First-principles data

(10-11)-oriented InTe surface in P6₃/mmc | r2SCAN+rVV10 | work function: 4.29 eV